{"compound": "dissociation of adsorbed Ru(CH3) into Ru* and CH3* on Ru(0001)", "method": "r2SCAN+rVV10//rev-vdW-DF2", "remark": "this method puts whole depositions too far uphill", "reaction energy (each species adsorbed separately) [eV]": -0.13}